| formula | symmetry | system | theory | result |
|---|---|---|---|---|
| BaZn<sub>2</sub>Ga<sub>3</sub> | No. 191 | - | r2SCAN | gallium 4p occupation number per atom 2.7; mean energy of the filled gallium 4p states measured from the Fermi level -3.20 eV |
| CsPb<sub>2</sub>O<sub>4</sub> | No. 160 | - | r2SCAN shifted to the HSE06 gap | refractive index perpendicular to the c axis at 589 nm 2.16; refractive index at 589 nm for light polarized along c 2.14 |
| ScRu | No. 74 | - | r2SCAN | Sc 3d partial density of states at the Fermi level per eV per Sc atom 0.30; Ru 4d partial density of states at the Fermi level per eV per Ru atom 0.60 |
| Ni<sub>5</sub>RhCu<sub>2</sub> | No. 71 | - | r2SCAN | ⟨q<sub>Bader</sub>⟩(Ni) 0.04 e; ⟨q<sub>Bader</sub>⟩(Rh) -0.37 e; ⟨q<sub>Bader</sub>⟩(Cu) 0.09 e |
| TiTaMoRu | No. 99 | - | r2SCAN | density of states at the Fermi energy including spin-orbit interaction 0.75 per eV per atom |
| LaGdH2I4 | P-6m2 | - | r2SCAN+rVV10 | average Bader volume of La 20.6 Å^3; average Bader volume of Gd 17.2 Å^3; average Bader volume of H 8.7 Å^3; average Bader volume of I 43.1 Å^3 |
| CuAgZnGa | No. 99 | - | r2SCAN | unscreened free-carrier plasma energy ħω_p 8.45 eV; lowest volume plasmon energy E<sub>p</sub> 13.03 eV; plasmonic FOM (−Re ε/Im ε) at 633 nm 0.90; percentage of solar radiation absorbed by an opaque slab 21 %; daylight transmittance of a 10 nm film 17 %; hyperbolic window width 0.00 eV |
| Mg2CuZn | Cmcm | - | r2SCAN | average Bader volume of Mg 6.8 Å^3; average Bader volume of Cu 30.5 Å^3; average Bader volume of Zn 22.0 Å^3 |
| SrPbCdO<sub>2</sub>Cl<sub>2</sub> | No. 8 | - | r2SCAN | electron DOS effective mass 2.1 m0; effective DOS N<sub>c</sub> (T = 300 K) 7.4e+19 cm^-3; energy distance from the lowest conduction band to the next 0.73 eV; effective hole mass 2.0 m0; hole density-of-states effective mass 2.2 m0; N<sub>v</sub> at 300 K 8.1e+19 cm^-3 |
| Sr3Cu4Sn4 | I-43m | - | r2SCAN | unscreened plasma frequency 3.59 eV; r.m.s. Fermi speed 5.33 ×10⁵ m/s; ρλ 21.4 ×10⁻¹⁶ Ω m² |
| Nb<sub>3</sub>CSb | No. 63 | antimony-121 Mössbauer spectra | r2SCAN | isomeric shift of Sb referred to InSb 2.13 mm/s; quadrupole coupling eQV_zz at the Sb site 2.26 mm/s; main component V<sub>zz</sub> of the EFG tensor at Sb -5.17 ×10²¹ V/m²; EFG asymmetry parameter η at the Sb site 0.16 |
| SrZrSe<sub>3</sub> | No. 62 | - | HSE06 | theoretical band gap E<sub>g</sub> 0.75 eV |
| Ba<sub>3</sub>Al<sub>2</sub>UO<sub>8</sub> | No. 164 | - | r2SCAN+U | magnitude of the spin contribution to the uranium magnetic moment in the presence of SOC 1.58 μ_B; spin contribution to the total magnetic moment with SOC 1.92 μB per formula unit |
| RbMnSb | No. 129 | - | r2SCAN+rVV10 | unsigned quadrupole coupling constant (QCC) of Mn 13.1 MHz; Mn NQR frequency ν<sub>NQR</sub> (highest line) 3.93 MHz; main component V<sub>zz</sub> of the EFG tensor at Sb -0.41 ×10²¹ V/m²; EFG asymmetry parameter η at the Sb site 0.00; unsigned quadrupole coupling constant (QCC) of Sb 5.39 MHz; Sb NQR frequency ν<sub>NQR</sub> (highest line) 1.62 MHz |
| Ni<sub>2</sub>Mn<sub>3</sub>Ti(PO<sub>4</sub>)<sub>6</sub> | No. 1 | - | HSE06 | theoretical band gap E<sub>g</sub> 2.12 eV |
| Hf<sub>3</sub>TiIn | No. 63 | - | r2SCAN | color coordinate L* 79; CIELAB red-green coordinate a* 1; b* value 4; colour coordinate C* (CIELAB) 4 |
| La<sub>5</sub>As<sub>2</sub>O<sub>10</sub>Br | No. 12 | - | HSE06 | theoretical band gap E<sub>g</sub> 4.42 eV |
| Cr<sub>3</sub>CoRh<sub>4</sub> | No. 139 | - | r2SCAN | main component V<sub>zz</sub> of the EFG tensor at Co 1.30 ×10²¹ V/m²; EFG asymmetry parameter η at the Co site 0.00; unsigned quadrupole coupling constant (QCC) of Co 13.2 MHz; Co NQR frequency ν<sub>NQR</sub> (highest line) 2.83 MHz; main component V<sub>zz</sub> of the EFG tensor at Rh 2.21 ×10²¹ V/m²; EFG asymmetry parameter η at the Rh site 0.79 |
| Hf6MnSb2 | P-62m | - | r2SCAN + spin-orbit coupling | MCA constant 2.49 MJ/m³; MCA energy 2.9 meV per magnetic atom |
| Sc<sub>2</sub>IrGa<sub>6</sub> | No. 65 | - | r2SCAN | average Bader volume of Sc 11.8 Å^3; average Bader volume of Ir 22.2 Å^3; average Bader volume of Ga 17.9 Å^3 |
| C<sub>9</sub>H<sub>10</sub>F<sub>6</sub>O<sub>5</sub> | No. 4 | - | r2SCAN+rVV10 | valence-band separation E<sub>v1</sub> − E<sub>v2</sub> 0.00 eV |
| VAlB<sub>4</sub> | No. 191 | - | r2SCAN | Im ε<sub>inter</sub> at ħω = 3 eV 12; Im ε<sub>inter</sub> at ħω = 5 eV 7.5 |
| Li<sub>4</sub>GaTaO<sub>6</sub> | No. 5 | - | r2SCAN | valence-band separation E<sub>v1</sub> − E<sub>v2</sub> 0.01 eV |
| C14H16N2S | P-1 | - | r2SCAN+rVV10 | hole effective mass m<sub>h</sub>* at 14° from [010] 3.3 m0; hole eff. mass (16° from a) 6.5 m0 |